First-principles data

Crystal, Space group, System, Method, Remark, Result
amorphous Ga-Zn-O with Ga:Zn = 1:5, -, "O atom (neighbours Ga at 1.87 Å (which has 4 O), Zn at 2.00 Å (4 O), Zn at 2.06 Å (3 O), Zn at 2.08 Å (4 O)), defect-free, quenched sample 1, 1 eV broadening, energy scale calibrated to ZnO's measured peak", LAK with a full core hole on r²SCAN geometries, such values missed their lab check; a learned potential made the glass, "E_onset (O K-edge, σ = 0.25 Mb) 532.23 eV; centroid energy of the O K-edge absorption spectrum between 528 and 548 eV 538.39 eV; photon energy of the 1st of 2 absorption maxima at the oxygen K edge 535.7 eV; hν at the 2nd of 2 O K-edge absorption maxima 537.2 eV"
α-Al2O3, R-3c, "complex of a substitutional yttrium impurity at the aluminum site and a substitutional zirconium impurity at the aluminum site (Y_Al–Zr_Al), in its lowest form at each charge", DD-r²SCAN, its two charges lie on unlike sites or axes; not checked against measurements, (0/-1) acceptor level above the valence band 8.16 eV; pressure coefficient of the (0/-1) transition level relative to the valence band maximum 21 meV/GPa; linear pressure coefficient of E_CBM − ε(0/-1) 29 meV/GPa
cristobalite-like GeSe2, I-42d, interstitial Mn, DD-RSH-CAM, -, Mn–Se nearest-neighbour bond length for charge +2 2.61 angstrom; Mn–Se nearest-neighbour bond length for charge 0 2.52 angstrom; Mn–Se nearest-neighbour bond length for charge -2 2.52 angstrom
amorphous In-Ga-Zn-O (In:Ga:Zn = 2:1:3), -, "Zn atom (bonded to 4 O at 1.89 to 2.02 Å), defect-free, quenched sample 7", LAK on r²SCAN geometries, such values missed their lab check; a learned potential made the glass, QCC C_Q for Zn-67 13.9 MHz